Calculated properties

With rev-vdW-DF2, we obtain for SiH3CH3* → SiH2CH3* + H* on C49 TiSi2(021) (Si-terminated, a < c < b setting) (remark: DFT didn't follow the whole path) a length of the breaking Si-H bond in the transition state of 1.90 angstrom, a TS imaginary mode frequency with a frozen slab (absolute value) of 242 cm^-1, a q_ads(TS), net Bader charge of -0.56 e and a zero-point vibrational energy correction to the forward reaction barrier of -0.07 eV.
Calculations on the reaction SiHOC(CH3)(CHC(CH3)(O))* → SiOC(CH3)(CHC(CH3)(O))* + H* on Si-terminated PtSi(011) (axes b < a < c) with rev-vdW-DF2 yield a length of the breaking Si-H bond in the transition state of 1.98 angstrom, a TS imaginary mode frequency with a frozen slab (absolute value) of 646 cm^-1, a q_ads(TS), net Bader charge of -1.08 e and a zero-point vibrational energy correction to the forward reaction barrier of -0.11 eV.
Calculations on cyclo[CH(SiH)CHCHCHCH]* → cyclo[CH(Si)CHCHCHCH]* + H* on the Si-terminated (111) surface of CoSi2 with rev-vdW-DF2 yield a length of the breaking Si-H bond in the transition state of 2.74 angstrom, a TS imaginary mode frequency with a frozen slab (absolute value) of 53 cm^-1, a q_ads(TS), net Bader charge of -0.57 e and a zero-point vibrational energy correction to the forward reaction barrier of -0.07 eV.
Calculations on the surface reaction SiH2N(C(CH3)(NCH(CH3)2))(CH(CH3)2)(ads) → SiHN(C(CH3)(NCH(CH3)2))(CH(CH3)2)(ads) + H(ads) on NiSi2(111) (Si termination) with rev-vdW-DF2 yield a length of the breaking Si-H bond in the transition state of 1.66 angstrom, a TS imaginary mode frequency with a frozen slab (absolute value) of 516 cm^-1, a q_ads(TS), net Bader charge of -0.31 e and a zero-point vibrational energy correction to the forward reaction barrier of -0.09 eV.
Calculations on dissociation of adsorbed SiH3N(CH3)2 into SiH2N(CH3)2* and H* on Si-terminated t-MoSi2(112) (tetragonal) with rev-vdW-DF2 (remark: the saddle has no imaginary mode on a rigid slab) yield a length of the breaking Si-H bond in the transition state of 1.68 angstrom, a q_ads(TS), net Bader charge of -0.49 e and a zero-point vibrational energy correction to the forward reaction barrier of -0.08 eV.
Calculations on cyclo[CH(SiH)CHCHCHCH]* → cyclo[CH(Si)CHCHCHCH]* + H* on the Si-terminated (110) surface of Mo3Si with rev-vdW-DF2 yield a length of the breaking Si-H bond in the transition state of 2.39 angstrom, a TS imaginary mode frequency with a frozen slab (absolute value) of 429 cm^-1, a q_ads(TS), net Bader charge of -0.27 e and a zero-point vibrational energy correction to the forward reaction barrier of -0.07 eV.